ordered In$_{0.5}$Al$_{0.5}$Sb in #115, +2.4% strain applied along the [001] axis | GGA-PBEsol (remark: without LO-TO splitting) | highest-frequency Γ mode without LO–TO splitting: 309 cm^-1
rock-salt ScSb in Fm-3m | r2SCAN+rVV10 (remark: without LO-TO splitting) | highest-frequency Γ mode without LO–TO splitting: 216 cm^-1